Simulation summary

Q: What does r²SCAN give for In diffusing by the vacancy mechanism in Al3Ni2 (P-3m1, trigonal) (occupying the Al lattice site, associated with a missing Al atom)?
A: The QB(In, TS) from Bader charge analysis is 0.03 e, the local magnetic moment on In in the transition state is 0 μ_B, the saddle-point relaxation volume is 4.3 Å3, the shortest In–Ni separation in the transition-state geometry is 2.49 Å and the shortest In–Al separation in the transition-state geometry is 2.77 Å.

Q: What does r2SCAN on HSE06 geometries give for a Mn substitutional on B in cubic BN (charge +1, spin 1/2, about D2d symmetry, nucleus: B with 4 N at 1.54 to 1.57 Å, 2.61 Å from the atom with the most spin, mean of 4 alike)?
A: The boron-11 quadrupole coupling constant (QCC) is 0.53 MHz and the N↑ − N↓ in the atom's Voronoi cell is 0.012 electrons.

Task: estimate the rev-vdW-DF2 result for the band of the C-O stretch of O bonded to C and two W (the lower in wavenumber of 2 such; one mode per cell) at the reacting site after the step Mo(CO)6 → Mo(CO)5* + CO* on clean (110) surface of tungsten (1.1 nm² supercell) (remark: not checked against measurements; the product may have lower forms).
Answer: per-cell infrared absorption intensity for light polarized normal to the surface 0.6 km/mol

Task: estimate the r2SCAN+rVV10 result for the etch step *Al + *NH2 + HF(g) → *Al-F + NH3(g) (HF turning NH2 into NH3; once the site has reacted with 1 HF) on AlN(10-10) with all outermost Al and N atoms singly capped by F and H respectively (0.93 nm² supercell) (remark: not checked against measurements; a higher saddle may lie on the way; the saddle covers only a later part of the step; the saddle covers only part of the step).
Answer: reverse activation energy relative to the adsorbed products 1.72 eV